HISS predicts that V_O + N near the interface of a-SiO<sub>2</sub> on a-InGaZnO<sub>4</sub> (0.3 angstroms inside the SiO<sub>2</sub> (amorphous) from interface 1) (remark: one site in one model; a nearby site is lower; a lower state of another sort isn't counted; the passivant doesn't stay bonded at the defect; includes a wider rearrangement of the stack; an unsure charge correction; its depth differs with its charge; not checked against measurements) has an E<sub>b</sub>(N) at E<sub>F</sub> = E<sub>V</sub> of a-InGaZnO<sub>4</sub> (vs. free N atom, E<sub>b</sub> > 0 means bound) of 6.37 eV.